Calculated properties

bare C54-phase TiSi<sub>2</sub>(001), surface Ti atom (bonded to H and 8 Si, and to C and Al of the adsorbate; 0.1 Å above the adsorbate-free surface's top heavy atom) beside intact adsorbed AlMe2(OiPr), coverage 0.64 per nm² by r2SCAN ΔSCF on r2SCAN+rVV10 geometries (remark: its lab check passed, but had no case like this; the thin slab distorts; the surface is metastable, as it has a lower form; a bond of the surface opens) -> Ti 2p3/2 binding energy shift relative to the substrate peak 0.69 eV, initial-state Ti 2p3/2 chemical shift referenced to the substrate signal 1.11 eV, Ti 2p3/2 final-state shift vs. the substrate line -0.42 eV